First-principles data

tetragonal O1 P1 Rh1 Y1(100) (P4/nmm), 5.9 Å film by MS-B86bl (remark: doubtful: it includes the strain energy of another functional's geometry) => surface energy σ 1.23 J m⁻²
orthorhombic Cd1 Pb4 S5(010) (Immm), 11.7 Å film by HSE12s (remark: doubtful: it includes the strain energy of another functional's geometry) => surface energy σ 0.11 J m⁻²
LaPdIn (P-62m), (10-10) surface, 13.1 Å film by HSE06 (remark: doubtful: it includes the strain energy of another functional's geometry) => surface energy σ 1.10 J m⁻²
trigonal Co2 La6 Pd1(11-20) (P-31m), 3.5 Å film by r2SCAN+rVV10 => surface energy σ 0.93 J m⁻²
Sr2RhZn (R3m), (11-20) surface, 8.6 Å film by PBEsol => surface energy σ 0.72 J m⁻²
rhombohedral Ag1 Cu2 Ni1(11-20) (R3m), 3.9 Å film by MACE-MPA-0 (machine-learned potential) => surface energy σ 1.28 J m⁻²
hexagonal Pd3 Ta1(10-10) (P6_3/mmc), 14.2 Å film by HSE03 (remark: doubtful: it includes the strain energy of another functional's geometry) => surface energy σ 1.74 J m⁻²
ZrNb3C3 (R3m), (11-20) surface, 7.9 Å film by PBEsol => surface energy σ 3.13 J m⁻²
rhombohedral Ba1 Cu1(11-20) (R-3m), 4.4 Å film by rev-vdW-DF2 (remark: doubtful: it includes the strain energy of another functional's geometry) => surface energy σ 0.57 J m⁻²
orthorhombic Ag2 S1 Te1(100) (Cmc2_1), 8.9 Å film by r2SCAN+rVV10 (remark: doubtful: it includes the strain energy of another functional's geometry) => surface energy σ 0.39 J m⁻²
monoclinic Cd3 S2 Se1(010) (Cc), 3.6 Å film by HSE06 => surface energy σ 0.25 J m⁻²
tetragonal Ge1 La1 P1 Ru2(100) (I4mm), 6.2 Å film by r²SCAN => surface energy σ 1.88 J m⁻²
monoclinic Al2 Mg2 Zn3(110) (C2/m), 11.1 Å film by HSE12 (remark: doubtful: it includes the strain energy of another functional's geometry) => surface energy σ 0.87 J m⁻²
tetragonal Ir2 Rh1(001) (I4_1/amd), 22.9 Å film by LDA (remark: doubtful: it includes the strain energy of another functional's geometry) => surface energy σ 3.27 J m⁻²
hexagonal C1 Ga1 V2(10-10) (P6_3/mmc), 10.0 Å film by rev-vdW-DF2 (remark: doubtful: it includes the strain energy of another functional's geometry) => surface energy σ 3.15 J m⁻²
tetragonal Ca1 Mg4 Pd2(001) (P4_2/mnm), 4.4 Å film by r²SCAN => surface energy σ 0.92 J m⁻²